DFT results

Formula, Space group, Case, Method, Result
LiAsF6·3H2O, P63mc, valence-band holes, r2SCAN + spin-orbit coupling, maximum power factor per unit relaxation time (PF/τ) at 300 K 11 ×10¹⁰ W/(m K² s); maximum power factor per unit relaxation time (PF/τ) at 600 K 18 ×10¹⁰ W/(m K² s); maximum power factor per unit relaxation time (PF/τ) at 900 K 26 ×10¹⁰ W/(m K² s)
ZnSb2, P21/c, electrons, HSE06 + spin-orbit coupling, "max. power factor/τ (Seebeck magnitude ≥ 100 μV/K, T = 300 K) 12 ×10¹⁰ W/(m K² s)"